Simulation summary

- Al2Sc6N [Fm-3m, no. 225]: DFT-PBEsol shear modulus 58 GPa, Young's modulus 142 GPa
- Bi3AsTe6 [R3m, no. 160]: DFT-HSE06 calculated band gap 0.8 eV
- Au3Nb [P4/mmm, no. 123]: r²SCAN+rVV10 volume 17 Å³ per atom
- defect pyrochlore CrNiRbF6 [Imma, no. 74]: r²SCAN+U formation energy -2.9 eV per atom
- Al2InAs3 [P3m1, no. 156]: r²SCANh formation energy -0.6 eV per atom
- half-Heusler NiScSb: DFT-r2SCAN bulk modulus 113 GPa
- Al2RhMn [P4/mmm, no. 123]: DFT-r2SCAN magnetic moment 0.6 μB per atom
- Al2InN3 (10-10) surface [P63mc, no. 186]: DFT-r2SCAN surface energy 1.6 J/m²